We ran EAM (force field) on Pd5Cu7 [C2/m] and found that its bulk modulus B0 is 140 GPa.